Calculated properties

YAu5 [P4/mmm]
functional: GGA-PBEsol
density of states within about 0.2 eV of the Fermi level: 0.319 states/eV per atom
shear modulus (Hill average): 30.66 GPa
Young's modulus (Hill average): 85.45 GPa
elastic constant C11: 146.0 GPa
elastic constant C12: 121.1 GPa
elastic constant C13: 123.0 GPa

titanium nitride bromide (TiNBr) [R-3m]
functional: r2SCAN+D3(BJ)
lattice constant a: 3.428 Å
lattice constant c: 28.39 Å
density: 4.888 g/cm³
mean distance to the nearest neighbour: 2.248 Å
shortest distance from Ti to its first shell of neighbours: 1.998 Å
longest distance from Ti to its first shell of neighbours: 2.015 Å

OsBi2 [Pnnm]
functional: DFT-LDA
calculated band gap: 0.00 eV

AlTaGe [P4/nmm]
functional: PET-OMAD-S (machine-learned potential)
volume: 17.3 Å³ per atom

W2TiMoSe8 [P3m1]
functional: r2SCAN+rVV10
remark: without LO-TO splitting
highest zone-center phonon frequency: 351 cm⁻¹

YZn3Ru2 [Cmmm], on the lattice of YZn3Co2
functional: GGA-PBEsol
density of states within about 0.2 eV of the Fermi level: 0.527 states/eV per atom

orthorhombic zinc germanium nitride [Pna21], +2.25% biaxial strain in the (001) plane
functional: HSE06+BSE
refractive index at 589 nm with excitons: 2.506
lab value: ZnGeN2 (Pna21): refractive index = 2.34 (film, at 632.8 nm, in the basal plane, TM guided mode, assumed to be n_y)

Ti2AgAl3 [Cmmm], -1.5% biaxial strain in the (010) plane
functional: EAM (force field)
remark: doubtful: it relaxed to a cell whose proportions differ from the given one's by over 8%
lowest optical phonon at the zone centre (negative if imaginary): 96.50 cm⁻¹